{"formula": "C6N6Te3", "sg": "P21/m", "case": "lattice fixed to that of C6N6Se3", "xc": "vdW-DF3-opt1", "calculated smallest direct gap [eV]": 0.552}
{"formula": "C3H20N4S10", "sg": "Fmm2", "case": "under 1.5 GPa pressure", "xc": "r²SCAN+rVV10", "calculated smallest direct gap [eV]": 1.780}
{"formula": "C10H8N6", "sg": "P21", "case": "under 1.5 GPa pressure", "xc": "rVV10", "calculated smallest direct gap [eV]": 3.575}
{"formula": "ordered Ga0.6Al0.4P0.4Sb0.6", "sg": "I-4m2", "xc": "CAM-B3LYP", "remark": "doubtful: differences from other cells or methods may come from unequal k-meshes, smearings or other settings", "calculated smallest direct gap [eV]": 3.829}